1. Ba-doped monoclinic ZrO2 (P21/c) with Ba on 3.12% of cation sites and charge-compensating vacancies on 1.56% of O sites, Zr31BaO63 SQS supercell, one configuration, matched to the polar phase's (111) plane at +1% biaxial strain, own lowest-energy orientation: r2SCAN+rVV10 effective coordination number (ECN) of Ba 6.4, mean bond length at Ba sites 2.587 Å, effective coordination number (ECN) of Zr 6.6, mean bond length at Zr sites 2.133 Å, effective coordination number (ECN) of O 3.3, mean bond length at O sites 2.130 Å
2. anatase TiO2 supercell of 8 formula units with 1 Ti replaced by Ba and 2 H added interstitially, most stable of the configurations tested, unstressed, monoclinic Cm: r2SCAN+rVV10 (remark: not checked against measurements) ECN of Ba 5.9, Δr_max(Ba) from the ideal site 0.55 Å, Δr_max(O) from the ideal site 1.11 Å, average distance from H to its bonded neighbors 0.967 Å, shortest bond distance involving hydrogen 0.966 Å, ECN of H 1
3. monoclinic (P21/c) Hf0.5Zr0.5O2 with Ba on 6.25% of the cation sites and compensating vacancies on 3.12% of the O sites, stress-free, one quasi-random Hf15Zr15Ba2O62 cell: r2SCAN+rVV10 effective coordination number (ECN) of Ba 5.8, mean bond length at Ba sites 2.569 Å, effective coordination number (ECN) of Hf 6.6, mean bond length at Hf sites 2.123 Å, effective coordination number (ECN) of Zr 6.5, mean bond length at Zr sites 2.136 Å
4. HfO2:Ba,Mo (6.25 and 6.25 cat%, respectively) in the monoclinic P21/c phase, stress-free, Hf28Ba2Mo2O64 SQS supercell, one configuration: r2SCAN+rVV10 effective coordination number (ECN) of Ba 6.5, mean bond length at Ba sites 2.496 Å, effective coordination number (ECN) of Hf 6.3, mean bond length at Hf sites 2.115 Å, effective coordination number (ECN) of Mo 5.2, mean bond length at Mo sites 1.893 Å
5. HfO2 + 9.38 at.% Ba (cation basis), orthorhombic Pbca, antipolar, with 4.69% of O sites empty to balance the dopant charge, stress-free, Hf29Ba3O61 SQS supercell, one configuration: r2SCAN+rVV10 effective coordination number (ECN) of Ba 6.6, mean bond length at Ba sites 2.581 Å, effective coordination number (ECN) of Hf 6.4, mean bond length at Hf sites 2.124 Å, effective coordination number (ECN) of O 3.2, mean bond length at O sites 2.128 Å
6. Ba-doped monoclinic Hf0.5Zr0.5O2 (P21/c) with Ba on 3.12% of cation sites and charge-compensating vacancies on 1.56% of O sites, Zr16Hf15BaO63 SQS supercell, one configuration, matched to the polar phase's (001) plane at +2% biaxial strain, own lowest-energy orientation: r2SCAN+rVV10 effective coordination number (ECN) of Ba 5.8, mean bond length at Ba sites 2.535 Å, effective coordination number (ECN) of Hf 6.6, mean bond length at Hf sites 2.121 Å, effective coordination number (ECN) of Zr 6.6, mean bond length at Zr sites 2.137 Å
7. anatase TiO2 with 1 Ba for Ti and 1 O vacancy in 8 formula units, lowest arrangement found, stress-free, space group Cm: r2SCAN+rVV10 (remark: not checked against measurements; the anatase cell is probably only metastable; the anatase cell is partly reconstructed; functionals give different space groups) ECN of Ba 6.9, Δr_max(Ba) from the ideal site 1.22 Å, Δr_max(O) from the ideal site 1.00 Å
8. Ba-substituted perovskite SrTiO3 (4 Ba on Sr sites per 8 formula units), one quasi-random cell, (001) film at -1% biaxial strain, space group P42mc: r2SCAN+rVV10 (remark: not checked against measurements; for one orientation of the dopants) ECN of Ba 11.9, Δr_max(Ba) from the ideal site 0.08 Å, average distance from Ti to its bonded neighbors 1.950 Å, shortest bond distance involving titanium 1.853 Å, ECN of Ti 5.6, Δr_max(Ti) from the ideal site 0.14 Å
9. polar orthorhombic (Pca21) HfO2 with Ba on 3.12% of the cation sites and compensating vacancies on 1.56% of the O sites, clamped to the polar phase's (111) plane at +3% biaxial strain, in its own lowest orientation, one quasi-random Hf31BaO63 cell: r2SCAN+rVV10 effective coordination number (ECN) of Ba 7.0, mean bond length at Ba sites 2.613 Å, effective coordination number (ECN) of Hf 6.4, mean bond length at Hf sites 2.135 Å, effective coordination number (ECN) of O 3.2, mean bond length at O sites 2.137 Å
10. Ba-doped monoclinic Hf0.5Zr0.5O2 (P21/c) with Ba on 6.25% of cation sites and charge-compensating vacancies on 3.12% of O sites, Hf15Zr15Ba2O62 SQS supercell, one configuration, matched to the polar phase's (111) plane at -2% biaxial strain, own lowest-energy orientation: r2SCAN+rVV10 effective coordination number (ECN) of Ba 6.1, mean bond length at Ba sites 2.569 Å, effective coordination number (ECN) of Hf 6.4, mean bond length at Hf sites 2.111 Å, effective coordination number (ECN) of Zr 6.2, mean bond length at Zr sites 2.125 Å